Calculated properties

anatase TiO2 (101) (bulk I41/amd, free-standing slab, 6 cation layers), 2×1 cell with bare faces: 1 Ce substituted for Ti, 39 Å² cell, dopant layer = 2nd cation layer from the surface by r2SCAN+rVV10 (remark: not checked against measurements) => solution energy (taking up fluorite CeO2 and giving off rutile TiO2) 2.028 eV per Ce, Δ(E_vac,near − E_vac,far) on doping (faces near to and far from the dopants) 0.00 eV
free-standing (001) slab of monoclinic (P21/c) Hf0.5Zr0.5O2 with 6 cation layers, Hf and Zr in alternate planes, 2×1 cell, bare, doped with 1 Ce for Hf per 53 Å² cell, dopants in the outermost cation layer at the face with the lower vacuum level before doping by r2SCAN on r2SCAN+rVV10 geometries (remark: not checked against measurements) => ΔE_sol per Ce, C1 CeO2 → m-HfO2 -0.356 eV per Ce, ΔE_vac(doped) − ΔE_vac(undoped), both taken as the originally higher-E_vac face minus the originally lower one 0.63 eV
a free-standing (100) film of 6 cation layers cut from polar orthorhombic (Pca21) HfO2, polar axis c, 1×2 cell, bare, doped with 1 Ce for Hf per 51 Å² cell, dopants in the second cation layer by one-shot HSE06 on r2SCAN+rVV10 orbitals and geometries (remark: not checked against measurements) => ΔE_sol per Ce, C1 CeO2 → m-HfO2 0.486 eV per Ce